Calculations on neutral V<sub>Zr</sub> (site 1 of 2) in Hf<sub>4</sub>Zr<sub>3</sub>N<sub>8</sub> in C2/m, no. 12 (30-atom cell, from the pure elements) with hybrid DFT (HSE06) (remark: doubtful: it includes the strain energy of another functional's geometry) yield a defect formation energy of 4.30 eV.
Calculations on Y6GaBi2 in P31m with DFT (r2SCAN) yield a density of states N(E) averaged over approximately E<sub>F</sub> ± 0.4 eV of 1.246 states/eV per atom.